DFT results

* BaZrAs2 (P63/mmc): optB88-vdW theoretical band gap 0.0 eV
* Ti₂Rh₄SiGe (Cmmm), -0.75% (001) biaxial strain: HISS theoretical band gap 0.0 eV